First-principles data

HSE06 hybrid DFT predicts that sulvanite-type copper vanadium selenide has a theoretical smallest direct band-gap energy Eg,dir of 2.01 eV and a theoretical band gap with SOC of 1.71 eV.
r2SCAN meta-GGA gives CrMg₂CaN₄ (space group No. 31) a VB1–VB2 splitting of 0.00 eV.
r2SCAN meta-GGA predicts that HgFrF₃ (space group No. 221) has a Hg 5d PDOS per atom integrated over occupied states of 9.9, an occupied Hg 5d band center relative to the valence band maximum of -4.42 eV, a F 2p PDOS per atom integrated over occupied states of 5.7 and an occupied F 2p band center relative to the valence band maximum of -2.58 eV.
r2SCAN+rVV10 shifted to the HSE06 gap gives Cs2CaGeI6 (space group P4/mmm) an index of refraction at 589 nm for light polarized perpendicular to the c-axis of 2.83 and a n (E ∥ c, λ = 589 nm) of 2.28.